Computed values

Compound  Space group  Theory  Remark  Heat of formation [eV atom⁻¹]
Ru9Ir5  P3m1  r2SCAN meta-GGA  -  0.00
Co-Al compound Co2Al  #65  r2SCAN-L  doubtful: it includes the strain energy of another functional's geometry  -0.35